Computed values

Within HSE06, Cu2InAlO4 in P-3m1 is found to have a calculated minimum direct energy gap of 3.37 eV.
Within DD-RSH-CAM, antiperovskite lithium oxychloride is found to have an offset of the lowest direct gap above the band gap calculated with DD-RSH-CAM of 0.00 eV.
The (1 0 0) surface of Al4SnSb2Se in I-42m was studied in r2SCAN+rVV10, where its surface formation energy equals 0.79 J/m^2.
Within HSE06, Ag2MgGeO4 in I-4 is found to have an a-axis lattice thermal conductivity at 300 K (BTE, HSE06) of 1.09 W/m-K, a lattice thermal conductivity along the b axis at 300 K from the Boltzmann transport equation with HSE06 of 1.09 W/m-K, a lattice thermal conductivity along the c axis at 300 K (BTE, HSE06) of 0.94 W/m-K, a MFP below which phonons contribute 50% of κ_lat at 300 K (HSE06, BTE) of 3.6 nm, a HSE06-BTE average κ_lat at 300 K with no isotope scattering of 1.04 W/m-K and a four-phonon scattering fraction for heat-carrying phonons at 300 K (BTE, HSE06) of 36.1 %.
Within r²SCAN, VCrB4 in P6/mmm is found to have a magnetic moment per atom of 0.00 μB per atom.
ScCoSi in Pnma was studied in r2SCAN+rVV10, where its magnetic moment per atom equals 0.00 μB per atom.
Zr5NbC6 in C2/m was studied in r²SCAN, where its ρ equals 6.76 g/cm³, its formation energy with respect to competing phases equals -7 meV per atom, its cohesive energy per atom equals 7.66 eV per atom and its DOS at EF equals 0.18 per eV per atom.
Within r2SCAN+D4, TiTeSe in P3m1 is found to have an E_form of -1.08 eV per atom.